Computed values

H loss from SiH2N(C(CH3)(NCH(CH3)2))(CH(CH3)2)* on Cu(111) to give SiHN(C(CH3)(NCH(CH3)2))(CH(CH3)2)* and H*; RPBE//rev-vdW-DF2; ETS − EIS, with the adsorbed reactant as initial state 0.73 eV
gaseous Zn(allyl)Me, name: (allyl)(methyl)zinc; binary-encounter-Bethe (BEB) theory on Hartree-Fock orbitals with an ωB97M-V threshold (remark: not checked against measurements); total electron-impact ionization cross section at 70 eV 13.4 Å²; total electron-impact ionization cross section at 100 eV 13.1 Å²; total electron-impact ionization cross section at 200 eV 10.6 Å²; total electron-impact ionization cross section at 500 eV 6.49 Å²; total electron-impact ionization cross section at 1000 eV 4.05 Å²